DFT results

With HSE06-D3(BJ)//r2SCAN+rVV10, we obtain for the etch step (*Si)2Si(OH)2 + H2O(g) → (*Si)Si(OH)3 + *SiH (H2O breaking the Si-Si back bond; once the site has reacted with 1 H2O) on Si0.5Ge0.5(100)-(2×1), with one H on each dimer atom (at the Si that starts bonded to O at 1.64, O at 1.65, Si at 2.36 and Si at 2.36 Å, whose 2.36 Å bond breaks, 1.22 nm² cell) (remark: r2SCAN+rVV10 missed its lab check on barriers; one random arrangement of the alloy) an Ea (from the adsorbed state) of 1.31 eV, a TS energy relative to isolated reactants of 0.81 eV and an activation energy of the reverse reaction of 1.58 eV.
Calculations on the reaction GeCl4 → GeCl3* + Cl* on silicon (100) surface, 2×1 dimer reconstruction, with one hydrogen atom on each dimer atom (1.18 nm² periodic slab model) with r2SCAN+rVV10 (remark: this method missed its lab check on barriers) yield an activation barrier relative to the adsorbed state of 2.31 eV and an ETS relative to the separated reactants of 1.99 eV.
With optB88-vdW//r2SCAN+rVV10, we obtain for the reaction BuSH → SBu* + H* (by S-H scission, opening one of the surface's Si-O bonds; BuSH = butanethiol) on alpha-cristobalite SiO2(101) with 4.9 surface hydroxyls per nm² present as single silanols (1.63 nm² periodic slab model) (remark: r2SCAN+rVV10 missed its lab check on barriers) an activation barrier relative to the adsorbed state of 1.84 eV and an ETS relative to the separated reactants of 1.00 eV.
With rev-vdW-DF2//r2SCAN+rVV10, we obtain for the reaction Mo(NtBu)2(NMe2)2 → C12H29MoN4* + H* (by C-H scission; Mo(NtBu)2(NMe2)2 = bis(tert-butylimido)bis(dimethylamido)molybdenum) on bare W(110) (1.48 nm² cell) (remark: r2SCAN+rVV10 missed its lab check on barriers) an activation barrier relative to the adsorbed state of 0.39 eV and an ETS relative to the separated reactants of -4.44 eV.
Calculations on the reaction O-H* + Ta(NtBu)(NEt2)3 → O-Ta(NtBu)(NEt2)2* + HNEt2 (first ligand exchange) on hydroxylated monoclinic HfO2(-111) surface with terminal and bridging OH densities of 2.3 and 2.3 nm⁻², respectively (1.31 nm² simulation cell) with HSE06-D3(BJ)//r2SCAN+rVV10 (remark: r2SCAN+rVV10 missed its lab check on barriers) yield an Ea from the adsorbed state of 0.29 eV, an ETS relative to separated reactants of -1.85 eV, an Eb,rev referenced to the adsorbed products of 0.22 eV and an overall reaction barrier, maximum energy rise from any state to a subsequent state, including product desorption of 1.17 eV.
With rev-vdW-DF2//r2SCAN+rVV10, we obtain for the reaction O-H* + SiH2Cl2 → O-SiH2Cl* + HCl on amorphous Al2O3 with 7.2 OH per 100 Å² of surface (1.11 nm² periodic slab model) (remark: r2SCAN+rVV10 missed its lab check on barriers; includes a surface proton's move; one patch of a glass that a learned potential made; other bonds change too; the saddle covers only part of the step; the slab has a lower form) an activation barrier relative to the adsorbed state of 0.21 eV.
With rev-vdW-DF2//r2SCAN+rVV10, we obtain for the reaction Si(OH)(OtBu)3 → C12H27O4Si* + H* (by O-H scission, opening one of the surface's Si-N bonds; Si(OH)(OtBu)3 = tris(tert-butoxy)(hydroxy)silane) on amorphous Si3N4 with 4.3 NH2 and 4.3 NH per nm² (1.16 nm² cell) (remark: r2SCAN+rVV10 missed its lab check on barriers; a lower path may exist; crowded by its periodic images; its edge-sharing tetrahedra may be unusually reactive; one patch of a glass that a learned potential made; the slab has a lower form) an activation barrier relative to the adsorbed state of 0.85 eV and an ETS relative to the separated reactants of -0.46 eV.
With HSE06-D3(BJ)//r2SCAN+rVV10, we obtain for the reaction Bi (adatom) + Ge (top layer) → Bi (top layer) + Ge (adatom) (an adatom's exchange into the top layer) on clean Ge-terminated Si(001)-(2×1) (2.36 nm² simulation cell) (remark: not checked against measurements) a barrier height of 0.84 eV and a reverse reaction barrier of 1.07 eV.
Calculations on the reaction MoCl4* → MoCl3* + Cl* (further dissociation; following MoCl5 → MoCl4* + Cl*; the grafted Mo is bonded to one Ru of the surface) on uncovered Ru(0001) surface (1.01 nm² simulation cell) with RPBE//r2SCAN+rVV10 (remark: not checked against measurements) yield a barrier height of 0.20 eV.